Computed values

With ωB97M-V/SMD//B3LYP-D4, we obtain for the reaction in which H₂PO₄⁻ cleaves the B–O bond of the borosilicate glass model fragment BF₂-OSi(OH)₃ in an aqueous medium (3 added explicit waters, c(etchant) = 1 mol/L, along the associative path) (remark: this method missed its lab check; no saddle was found, so a constrained structure stands in for it) a G(TS1) − G(separated reactants) for B–O formation at 25 °C of 9.6 kJ mol⁻¹ and a Gibbs energy change from the separated reactants to transition state 2 (B–O bond scission accompanied by 2 hydrogen transfers) at 25 °C of 10.7 kJ mol⁻¹.
Calculations on Te-doped InSb (F-43m, 2.3×10²⁰ cm⁻³, 1.56% of Sb sites substituted) (periodically arranged neutral impurities, cell dimensions from r2SCAN+rVV10 for the undoped crystal, no spin-orbit interaction) with LAK on r2SCAN geometries (remark: the same calculation in HSE06 missed its lab check) yield a theoretical bandgap shift of the undoped host with the same number of added electrons and a uniform compensating background of -0.003 eV.
With r²SCAN, we obtain for dissolved Mg in MoP (P-6m2) (rich limits set by the pure elements or spontaneous vacancies, ignoring other compounds) (remark: not checked against measurements) an activation energy for interstitial diffusion at equilibrium under Mo-rich conditions, referenced to the most stable site of 5.37 eV and an activation energy for interstitial diffusion at equilibrium under P-rich conditions, referenced to the most stable site of 6.78 eV.
With PBEsol on HSE06 geometries, we obtain for an O vacancy (charge +2; 3.0 Å into the amorphous Al2O3 from the interface at the Ga face (0001) of Al0.25Ga0.75N; nearest its centre are O at 2.0 Å, Al at 2.1 Å and O at 2.3 Å) in a stack of Al₂O₃-on-Al₀.₂₅Ga₀.₇₅N heterostructure with (0001) substrate orientation (remark: atoms' shifts narrowly missed their lab check; one small model of the interface; the glass has partly ordered) a defect-induced O 1s XPS binding energy shift in the initial-state approximation for the one atom of the lower-valued of 2 types located 2.5 Å from the center of the defect of 1.22 eV, a defect-induced O 1s BE shift without final-state effects (one atom 2.5 Å from the defect center, higher signed value of the 2 site types there) of 1.40 eV, a defect-induced initial-state ΔE_B(Al 2p) for one atom at a distance of 2.5 Å from the defect center of 0.92 eV, a defect-induced initial-state ΔE_B(O 1s) for one atom at a distance of 2.6 Å from the defect center of 1.14 eV, a defect-induced initial-state ΔE_B(O 1s) for one atom at a distance of 2.7 Å from the defect center of 1.00 eV and a defect-induced O 1s XPS binding energy shift in the initial-state approximation for the one atom of the lower-valued of 2 types located 2.8 Å from the center of the defect of 0.85 eV.
With r²SCAN, we obtain for InP (P6₃mc, hexagonal) (wurtzite, (0001)[21̄1̄0] shear, all other stress components relaxed) a d(In–P) of the most stretched bond at shear strain γ = 0% of 2.564 Å, a d(In–P) of the most stretched bond at shear strain γ = 1.4% of 2.564 Å, a d(In–P) of the most stretched bond at shear strain γ = 3.5% of 2.564 Å, a d(In–P) of the most stretched bond at shear strain γ = 7% of 2.568 Å, a d(In–P) of the most stretched bond at shear strain γ = 10.5% of 2.573 Å and a d(In–P) of the most stretched bond at shear strain γ = 14% of 2.580 Å.
Calculations on Mo(C₆H₆)(CO)₃ on C₆H₆-precovered Mo(110) (1.7 C₆H₆/nm²) (surface cell area 1.75 nm²) with optB88-vdW//rev-vdW-DF2 (remark: the same calculation in rev-vdW-DF2 missed its lab check on clean surfaces) yield an adsorption energy E_ads (negative = bound) of -5.18 eV.
Calculations on anatase TiO₂:La,Cl (1 La replacing Ti, 1 Cl replacing O, 16-formula-unit cell) (most stable configuration found, fully relaxed cell) with r2SCAN+rVV10 (remark: this method missed its lab check; the rutile cell can't hold a distortion that may lower it; these methods wrongly put other TiO2 phases below rutile) yield an E_rel (rutile reference) of 46.0 meV per formula unit.
With harmonic transition-state theory on RPBE//rev-vdW-DF2, we obtain for the reaction Rh(Me-amd)(CO)2* → Rh(Me-amd)(CO)* + CO* on Rh(111) precovered with 10.2 H per nm² (1.57 nm² cell, Me-amd: N,N'-dimethylacetamidinate) (remark: may be too fast, as any rise to the separated fragments isn't counted) a log10 γ (reaction probability per gas-phase collision with the surface, no blocking by the layer, 300 °C) of -3.9.
With r²SCAN, we obtain for Hg on Ga's site in zinc-blende GaP (F-43m) (charge -1, atom: P with 3 Ga at 2.32 Å and 1 Hg at 2.49 Å, 2.5 Å from the defect) a ground-state Bader charge of P of -0.70 e and a Bader charge difference Δq of P (defective minus pristine crystal) of 0.10 e.
With RPBE, we obtain for Co→Al substitution (Co in place of Al) at the Σ3 (111)[11̄0] symmetric tilt GB in CsCl-structure IrAl (one solute per 0.62 nm² of boundary area) (remark: not checked against measurements; the fracture surfaces are metastable) a Rice-Wang strengthening energy per solute atom (positive = strengthening, negative = embrittling), solute in its most stable site on either fracture surface of -0.03 eV.
Calculations on Bi on Si's site next to Te on Si's site in diamond cubic Si (Fd-3m) (charge 0, spin 1/2, about C3v symmetry, nucleus: Si with 4 Si at 2.36 Å, 4.48 Å from the atom with the most spin, mean of 3 alike, the higher in isotropic coupling's size of 2 such) with PBEsol on HSE06 geometries (remark: probably depends on the cell's size) yield a spin density integrated over the atom's Voronoi cell of 0.003 electrons.
With RPBE on rescaled r2SCAN geometries, we obtain for one Cl atom captured by the N monovacancy in NbN (P6̄m2, hexagonal) (Cl coordination: 6 Nb + 8 N) (remark: not checked against measurements; the small cell strains the interstitial, raising its energy) an interstitial Cl–vacancy binding energy without zero-point correction (positive = attractive) of 7.55 eV and a vacancy trap binding energy for the chlorine interstitial (attraction positive, r2SCAN ZPVE included) of 7.55 eV.
Calculations on the vacancy–gallium complex (V_{Al}–Ga_{Al}) in α-Al₂O₃ (R3̄c, rhombohedral) (charge -1, spin 1, about C1 symmetry, nucleus: Al with 6 O at 1.83 to 1.96 Å, 8.25 Å from the atom with the most spin) with DD-PBE0 on HSE06 geometries (remark: the isotropic part lacks core polarization) yield a ²⁷Al isotropic hyperfine coupling constant of -12.6 MHz and a b(²⁷Al) = (A_∥ − A_iso)/2 of 0.67 MHz.
Calculations on an Al atom (bonded to 2 C and Cl, and to 3 W of the surface) of intact adsorbed AlMe2Cl on bare W(110) slab (coverage 0.88 × 10¹⁴ cm⁻²) with PBEsol ΔSCF on r2SCAN+rVV10 geometries (remark: not checked against measurements; at best metastable, as a reacted form is lower) yield a vacuum-referenced Al 2p3/2 BE shift (adsorbate-free substrate's work function added) from the vapor-phase Me2AlCl value for Al with bonds to 2 C and Cl of -2.75 eV.
Calculations on the reaction CH3OH* → CH3* + OH* on Ru(0001) precovered with 0.6 cymene per nm² (1.59 nm² cell, cymene: p-cymene) with harmonic transition-state theory on rev-vdW-DF2 (remark: this method missed its lab check on clean surfaces' barriers) yield a log10(k_f/s⁻¹) at 200 °C of -4.5, a log10(k_f/s⁻¹) at 300 °C of -1.3, a log10(k_f/s⁻¹) at 400 °C of 1.0, a log10 of the reverse rate coefficient in s⁻¹ per surface site at 300 °C, for unit coverages of the reacting species of -9.4 and a log10 γ (reaction probability per gas-phase collision with the surface, no blocking by the layer, 300 °C) of -12.0.
Calculations on an O atom (bonded to 1 In, 1 Ga and 1 Zn; 3.17 Å from the defect) at interstitial H (charge +1; as a hydroxyl; nearest metals Ga at 2.6 Å, In at 2.7 Å, In at 2.7 Å, Ga at 3.0 Å and Zn at 3.4 Å) in amorphous InGaZnO4 with r²SCAN (remark: such values missed their lab check; a learned potential made the glass; includes a lasting rearrangement of the glass) yield an electric quadrupole coupling constant C_Q of the O-17 nucleus of 4.07 MHz and an electric-field-gradient (EFG) asymmetry η of 0.19.
With LAK ΔSCF on r2SCAN geometries, we obtain for an O atom (neighbours Ga at 1.78 Å (which has 3 O), Zn at 1.94 Å (4 O), Zn at 2.05 Å (4 O); 2.56 Å from the defect) at an O vacancy (charge +2; the missing O was bonded to 1 Ga and 2 Zn; nearest metals Zn at 2.1 Å, Zn at 2.1 Å, Ga at 2.5 Å, Zn at 2.9 Å and Zn at 3.3 Å) in gallium zinc oxide (amorphous, 1 Ga per 2 Zn) (remark: not checked against measurements; a learned potential made the glass; includes a lasting rearrangement of the glass; without the cell's charged background, about 0.2 eV higher per unit of positive charge) a ΔE_B(O 1s) with respect to the pristine-film O average of 0.67 eV.
Calculations on interfacial Pd in the Mo(110)/Si₃N₄(0001) coincidence interface (beta polymorph of Si₃N₄) (substituting for Mo 1.2 Å from the interface plane, one solute atom per 1.05 nm², matched at 15:2 surface cells, rotated by 19.5°, Si₃N₄ strained by 3.6% and 1.5%) with r²SCAN (remark: not checked against measurements; an idealized interface, with no sites tried inside the Si3N4) yield an energy change on moving the solute from a substitutional site in bulk Mo to the segregation site of -1.78 eV.
Calculations on 4H-SiC:Cd (P63mc, 1.56% of C sites, [Cd] = 7.6×10²⁰ cm⁻³) (neutral impurity under periodic boundary conditions, hexagonal-layer site surrounded by 4 Si, site-symmetry group 3m, cell held at the undoped r2SCAN lattice, without spin-orbit coupling) with TASK on r2SCAN geometries (remark: not checked against measurements) yield a theoretical band center of the majority-spin Cd p states within the gap relative to E_VBM of 1.75 eV, a theoretical lowest energy of the majority-spin Cd p-like state in the forbidden gap, measured from the valence-band maximum of 1.52 eV, a theoretical majority-spin Cd p gap-level top, E − E_VBM of 2.04 eV, a fractional occupation of the in-gap Cd p level in the majority spin channel of 100 % and a Cd weight of the majority-spin Cd p gap level of 30 %.
With r²SCAN, we obtain for the oxygen–vacancy complex (Oᵢ–V_{Si}) in 4H-SiC (P6₃mc, hexagonal) (Si_h site, net magnetic moment 0 μB when the charge is 0 and 1 μB when it is -1) (remark: the same atoms are lower as another defect; the spin is unsure; may be a broken-symmetry spin state; such barriers missed their lab check, and real ones can be far lower) a Marcus barrier height for hole trapping at the defect with charge -1 of 1.12 eV.
With ωB97M-V/C-PCM//B3LYP-D4, we obtain for Si–C bond cleavage by aqueous F⁻ in the low-k organosilicate cluster model Si(OH)₃-CH₃ (2 added explicit waters, c(etchant) = 1 mol/L, along the associative path) (remark: this method missed its lab check) a largest free energy barrier at 25 °C measured from the reactants or any preceding minimum of 144.6 kJ mol⁻¹ and a log10(k_Eyring/s⁻¹) per bond at 25 °C with 1 mol/L etchant of -12.5.
Calculations on the reaction Si-O + H2S → Si-SH + H-O of one molecule with one Si-O bond in OSG network (SiCOH) of composition Si₂₂C₂₂O₃₃H₆₆ with as many CH3 groups as silicon atoms (for one reaction site picked to give a low-energy product, where O joining 2 Si at 128° is displaced from Si bonded to 3 O and 1 C, breaking a 1.65 Å bond) with r2SCAN on r2SCAN+rVV10 geometries (remark: barely checked against measurements; the glass is a bond-switching model; probably about 0.2 eV too low, to judge by coupled cluster on molecules) yield a ΔE‡ (relative to the separated gas molecule and glass) of 2.00 eV and a barrier to reaction from the molecule's energetically most favourable state beside the bond of 1.94 eV.
Calculations on an O vacancy with added 2 H near the interface of orthorhombic Hf0.5Zr0.5O2(100) on amorphous SiO2 (0.6 Å into the amorphous SiO2 from interface 1) with r²SCAN (remark: one site in one model; includes a wider rearrangement of the stack; the passivant doesn't stay bonded at the defect; not checked against measurements) yield a binding energy (positive if bound) relative to 2 separate atoms of interstitial H 2.8 Å into the amorphous SiO2 (Fermi level at the VBM of orthorhombic Hf0.5Zr0.5O2) of -0.08 eV.
With r²SCAN, we obtain for P substituting for Si at the coincidence interface of tetragonal MoSi2(110) with O-terminated α-quartz SiO2(0001) (substituting on the most open Si site, one solute atom per 1.59 nm², matched at 9:7 surface cells, rotated by 19°, SiO2 strained by 4.4% and 4%) (remark: not checked against measurements; an idealized interface, with no sites tried inside the SiO2; the partner has distorted) an impurity segregation energy with respect to a substitutional lattice site in bulk MoSi₂ (negative if bound) of -0.63 eV.
Calculations on an intermediate formed when B(CH₂CH₃)(CH₃)₂ undergoes gas-phase ligand exchange with Zn(C₂H₅)₂ to yield B(CH₂CH₃)₂(CH₃) and Zn(C₂H₅)(CH₃) (spin singlet, original and newly formed bonds coexisting) with ωB97X-D3(BJ) yield a r(B–C) of the scissile bond of 1.72 Å, a B-C Mayer bond order (bond broken by the reaction) of 0.97, a r(Zn–C) of the scissile bond of 2.33 Å, a Zn-C Mayer bond order (bond broken by the reaction) of 0.21, a r_B–C (bond formed during the reaction) of 1.70 Å and a B-C Mayer bond order (bond formed by the reaction) of 0.92.
With LAK on r2SCAN geometries, we obtain for an O atom (bonded to 2 In and 2 Zn; 3.76 Å from the defect) at an O vacancy with one H 4.4 Å away (charge -1; as H on metal; the missing O was bonded to 3 In; the metals nearest to the vacant site are In at 1.5 Å, In at 2.2 Å, Ga at 2.5 Å, In at 2.7 Å and In at 3.5 Å) in amorphous InGaZnO_x (In/Ga/Zn molar ratio 3/1/2) (remark: such values missed their lab check; a learned potential made the glass; it may ionize in a larger cell; metals trap two of the electrons, and in HSE06 such forms are almost never as stable as charge +1; includes a lasting rearrangement of the glass) an electric quadrupole coupling constant C_Q of the O-17 nucleus of -2.28 MHz.
Calculations on AuAl2 (Fm-3m) (fluorite-type structure, in shear on (111) along [11-2], other stresses relaxed) with r²SCAN (remark: past the first instability in r2SCAN) yield a bond length d of the most stretched Al–Al pair at a shear strain of 21% of 3.356 Å, a bond length d of the most stretched Al–Al pair at a shear strain of 24.5% of 3.477 Å, a bond length d of the most stretched Al–Al pair at a shear strain of 28% of 3.611 Å and a bond length d of the most stretched Al–Al pair at a shear strain of 31.5% of 3.767 Å.
With PBE0-D3(BJ) on r2SCAN+rVV10 geometries, we obtain for the reaction Si-N + HCl → Si-Cl + H-N of one molecule with one Si-N bond in vitreous Si₂N₂O (one 1.72 Å Si-N bond singled out for a low TS, attacked Si center bearing 1 O and 3 N, outgoing N attached to 3 Si with its other bonds 87° and 122° from the one that breaks) (remark: a learned potential made the glass) a theoretical E_LUMO − E_HOMO at Γ for the starting cell without the molecule of 4.96 eV and a theoretical E_g(Γ) of the cell in the reactant complex of 4.94 eV.
With HSE06, we obtain for a single O vacancy in the near-interface region of an amorphous SiO₂/(2̄01)-oriented β-Ga₂O₃ structure (β-Ga₂O₃ side of interface 1, 3.7 Å deep, site bound to 3 Ga atoms) (remark: one site in one model; a metastable level; a nearby site is lower; a lower state of another sort isn't counted; not converged with the cell's size; this method missed its lab check) a (+2/+1) charge transition level above the VBM of β-Ga₂O₃ of 2.95 eV, a transition level below conduction band of β-Ga2O3 (+2/+1) of 1.24 eV, an E(+2/+1) − E_V, with E_V of amorphous SiO₂ of 3.79 eV and a trap level (+2/+1) below E_C of a-SiO₂ of 3.68 eV.
With r²SCAN, we obtain for a V_N–H complex near the SiO₂/polar GaN interface (5.9 Å deep in GaN, interface 2, N-face (0001̄) GaN/SiO₂) (remark: one site in one model; a metastable level in HSE06; the passivant doesn't stay bonded at the defect; the same calculation in HSE06 missed its lab check) an ε(+2/+1) − E_VBM, GaN of 1.87 eV.
With DLPNO-CCSD(T)/CBS//B3LYP-D4 plus ωB97M-V/SMD solvation, we obtain for the reaction HCl + Sn(OH)₃(OSnF₂(OH)) → SnF₂Cl(OH) + Sn(OH)₄ in aqueous solution (solutes in molecular (undissociated) form, 1 M in pure water, implicit solvation only) (remark: checked against only a few measurements) a ΔG at 25 °C of -54.7 kJ mol⁻¹.
Calculations on an O atom (bonded to 4 Zn; 2.89 Å from the defect) at an O vacancy (charge 0; the missing O was bonded to 4 Zn; nearest metals Zn at 1.6 Å, Zn at 1.7 Å, Zn at 1.8 Å, Zn at 2.0 Å and Zn at 3.4 Å) in indium zinc oxide (amorphous, 1 In per 5 Zn) with HSE06 on r2SCAN geometries (remark: such values missed their lab check; a learned potential made the glass) yield an electric quadrupole coupling constant C_Q of the O-17 nucleus of 2.10 MHz.